| Crystal | Symmetry | Theory | Bulk-to-shear modulus ratio | Speed of sound (longitudinal) [km s⁻¹] | Shear-wave speed cs [km s⁻¹] | Average sound velocity [km s⁻¹] | Debye characteristic temperature [K] | Minimum phonon thermal conductivity [W/(m·K)] |
|---|---|---|---|---|---|---|---|---|
| Sr2NiN2 | I4/mmm | r2SCAN | 1.89 | 5.24 | 2.91 | 3.25 | 368 | 0.89 |
| Ba3ScBi3 | P21/c | r2SCAN+rVV10 | 2.05 | 2.79 | 1.51 | 1.69 | 144 | 0.27 |